Calculated properties

Formula  Symmetry  Method  Result  measured
FeSi-type manganese monosilicide  -  r2SCAN  direction-averaged CLTE at 300 K (full QHA with r2SCAN) 9.8 ×10⁻⁶ K⁻¹; fraction of the positive contribution to thermal expansion canceled by modes with negative Grüneisen parameters at 300 K (r2SCAN) 0.00 %  -
NaSrCu  P-3m1  r2SCAN  direction-averaged CLTE at 300 K (full QHA with r2SCAN) 29.3 ×10⁻⁶ K⁻¹; min. directional CLTE (r2SCAN, 300 K) 24.1 ×10⁻⁶ K⁻¹; r2SCAN linear thermal expansion coefficient (LTEC) along the direction of maximum expansion at 300 K 29.6 ×10⁻⁶ K⁻¹  -
CuAl2-type diiron boride  -  r2SCAN  direction-averaged CLTE at 300 K (full QHA with r2SCAN) 10.1 ×10⁻⁶ K⁻¹; fraction of the positive contribution to thermal expansion canceled by modes with negative Grüneisen parameters at 300 K (r2SCAN) 0.00 %  linear thermal expansion coefficient 7.85 10⁻⁶/K (CuAl2 type)
orthorhombic CdDyCsTe3  Cmcm, orthorhombic  r2SCAN+rVV10  direction-averaged CLTE at 300 K (full QHA with r2SCAN) 23.5 ×10⁻⁶ K⁻¹; fraction of the positive contribution to thermal expansion canceled by modes with negative Grüneisen parameters at 300 K (r2SCAN) 0.00 %; adiabatic temperature rise per unit pressure at 300 K from dispersion-corrected r2SCAN 16.71 K/GPa  -